Within r2SCAN shifted to the HSE06 gap, Cs2Sn(IO3)6 (R-3) is found to have an onset of direct absorption at 1 per μm of 4.74 eV, a calculated onset above band gap of 0.13 eV, an onset of direct absorption at 10 per μm of 4.79 eV, a direct absorption at 589 nm of 0.00 per μm and an efficiency of an ideal solar cell 0.5 μm thick by direct absorption of 0.0 %.
Within r²SCAN, HfMnRuRh (F-43m) is found to have an electrons per atom (filled shells, Hf 5d) of 2.9, a band centre from the Fermi level (filled shells, Hf 5d) of -2.92 eV, an electrons per atom (filled shells, Mn 3d) of 5.5, a band centre from the Fermi level (filled shells, Mn 3d) of -2.78 eV, an electrons per atom (filled shells, Ru 4d) of 7.6 and a band centre from the Fermi level (filled shells, Ru 4d) of -2.15 eV.
TlPbScCl6 (P-31c) was studied in r2SCAN+rVV10, where its nearest neighbours (Sc–Cl) equals 2.50 Å, its nearest neighbours (Pb–Cl) equals 2.88 Å and its nearest neighbours (Tl–Cl) equals 3.15 Å.
LaBi3Ni4O12 (P1) was studied in r2SCAN+U, where its volume equals 11.8 Å³ per atom.
Sr3ZnIn (Cmcm) was studied in r²SCAN, where its shear modulus equals 15.0 GPa, its Young's modulus equals 36.8 GPa, its Poisson ratio equals 0.22, its density equals 4.05 g/cm³, its hydrostatic bulk modulus equals 21.8 GPa and its universal anisotropy index equals 0.28.
Pt5AgZn4 (P4/mmm) was studied in r²SCAN, where its elastic constant (C11) equals 307 GPa, its elastic constant (C12) equals 107 GPa, its elastic constant (C13) equals 167 GPa, its elastic constant (C33) equals 218 GPa, its elastic constant (C44) equals 80.2 GPa and its elastic constant (C66) equals 53.6 GPa.
TlBi(SO4)2 (R-3) was studied in r²SCAN, where its mean Bader basin volume (Tl) equals 29.7 Å³, its mean Bader basin volume (Bi) equals 17.7 Å³, its mean Bader basin volume (S) equals 3.6 Å³ and its mean Bader basin volume (O) equals 16.3 Å³.
Within HSE06, Ag2ICl (I-42d) is found to have a calculated least direct gap of 2.53 eV, a calculated band gap with spin-orbit coupling of 2.38 eV and a calculated least direct gap with spin-orbit coupling of 2.38 eV.
Within r²SCAN, TiMoGaC (P63mc) is found to have a resistivity times mean free path along worst axis of 26.6 ×10⁻¹⁶ Ω m².
Pd2PtSb (P4/mmm) was studied in r²SCAN, where its volume equals 16.4 Å³ per atom.
Within r2SCAN+rVV10, C8H2N10O9 (Fdd2) is found to have an energy above hull of 763 meV/atom, a cohesive energy of 4.77 eV/atom and a density of 1.92 g/cm³.
Na2SnO3 (C2/c) was studied in r²SCAN, where its bulk modulus equals 94 GPa.
Within r²SCAN, YbCo2Si2 (I4/mmm) is found to have a plasma frequency of 3.68 eV, a rms Fermi velocity of 2.86 ×10⁵ m/s, a resistivity times mean free path of 14.3 ×10⁻¹⁶ Ω m², a lowest plasma frequency of 3.15 eV, a highest plasma frequency of 4.56 eV and a resistivity times mean free path along best axis of 9.99 ×10⁻¹⁶ Ω m².
Within r²SCAN, Ca2MgMnSe4 (P2/m) is found to have an electron density of states mass of 1.1 m_e, an effective density of conduction states at 300 K of 2.8e+19 per cm³, a distance to the next conduction band of its spin of 0.07 eV, a hole mass of 1.3 m_e, a hole density of states mass of 1.9 m_e and an effective density of valence states at 300 K of 6.5e+19 per cm³.
Within r2SCAN+U+rVV10 shifted to the HSE06 gap, Na2Mn2(C2O4)(SO3)2·2H2O (C2/c) is found to have a refractive index at 589 nm (along b) of 1.60, a refractive index at 589 nm (perpendicular to the ab plane) of 1.65 and a refractive index at 589 nm (along a) of 1.69.
Within r²SCAN, NaCaBe2(BO3)2F (Cc) is found to have a shear modulus of 57.1 GPa, a Young's modulus of 138 GPa, a Poisson ratio of 0.21, a density of 2.76 g/cm³, a hydrostatic bulk modulus of 78.1 GPa and a universal anisotropy index of 0.99.
Within r2SCAN+rVV10, CuPd3O8 (C2/m) is found to have an electron mass (at 8° from c) of 1.8 m_e, an electron mass (along b) of 4.0 m_e and an electron mass (at 8° from the normal to the bc plane) of 6.4 m_e.
Y3Zr2TaN6 (C2/m) was studied in r²SCAN, where its volume equals 12.8 Å³ per atom.
Within r2SCAN+rVV10, C13H17NO4 (P-1) is found to have an electron mass (at 18° from the normal to the ac plane) of 2.9 m_e, an electron mass (at 20° from c) of 11 m_e and an electron mass (at 21° from the normal to the bc plane) of 18 m_e.
SrNiAs (P-6m2) was studied in r²SCAN, where its nearest neighbours (Ni–As) equals 2.34 Å and its nearest neighbours (Sr–Ni) equals 3.26 Å.
Ti3Pd5 (P4/mmm) was studied in r²SCAN, where its nearest neighbours (Ti–Pd) equals 2.61 Å and its nearest neighbours (Pd–Pd) equals 2.73 Å.
CaYbBr4 (C2/m) was studied in r2SCAN+rVV10, where its effective density of valence states at 300 K equals 6.1e+21 per cm³ and its distance to the next valence band equals 0.00 eV.
Within r²SCAN, RhPdPt2 (P4/mmm) is found to have a states at the Fermi level per eV per atom of its element (Rh 4d) of 1.47, a states at the Fermi level per eV per atom of its element (Pd 4d) of 0.87 and a states at the Fermi level per eV per atom of its element (Pt 5d) of 1.04.
Na3Co5O10 (Cm) was studied in r2SCAN+U shifted to the HSE06 gap, where its refractive index at long wavelengths equals 2.34, its electronic permittivity equals 5.49, its refractive index at 589 nm equals 2.56, its birefringence at long wavelengths equals 0.418, its birefringence at 589 nm equals 0.561 and its onset of direct absorption at 1 per μm equals 2.71 eV.
Within r²SCAN, Pt4GeSi3 (Pm) is found to have a nearest neighbours (Pt–Si) of 2.40 Å and a nearest neighbours (Pt–Ge) of 2.50 Å.
Within r²SCAN, Na3U3SnS8 (R-3m) is found to have a formation energy of -1.56 eV per atom.
Within HSE06, Rb5SbO4F2 (Amm2) is found to have a calculated band gap of 4.62 eV.
Within r²SCAN, Sr2Ir4GaSi3 (P-4m2) is found to have a states at the Fermi level per eV per atom of its element (Sr 4d) of 0.32, a states at the Fermi level per eV per atom of its element (Ir 5d) of 0.34, a states at the Fermi level per eV per atom of its element (Ga 4s) of 0.062, a states at the Fermi level per eV per atom of its element (Ga 4p) of 0.34 and a states at the Fermi level per eV per atom of its element (Si 3p) of 0.28.
W2MnB2 (P4/mbm) was studied in r²SCAN (remark: metallic, and in good metals electrons carry most of the heat), where its electronic thermal conductivity by Wiedemann Franz at 300 K (PBEsol) equals 28 W/(m K), its bulk over shear modulus equals 1.51, its longitudinal sound speed equals 6.52 km/s, its transverse sound speed equals 3.87 km/s, its mean sound speed equals 4.28 km/s, its Debye temperature equals 580 K and its minimum lattice thermal conductivity equals 1.6 W/(m K).
PdTe2Se (P-1) was studied in r2SCAN+rVV10, where its states at the Fermi level per eV per atom of its element (Pd 4d) equals 0.11, its states at the Fermi level per eV per atom of its element (Te 5s) equals 0.018, its states at the Fermi level per eV per atom of its element (Te 5p) equals 0.34 and its states at the Fermi level per eV per atom of its element (Se 4p) equals 0.35.
Rb2KPuBr6 (P21/c) was studied in r2SCAN+rVV10, where its magnetic moment equals 0.50 μB per atom.
Within r²SCAN, Zr2AgAl2 (P4/mbm) is found to have a nearest neighbours (Ag–Al) of 2.58 Å, a nearest neighbours (Al–Al) of 2.58 Å and a nearest neighbours (Zr–Al) of 2.85 Å.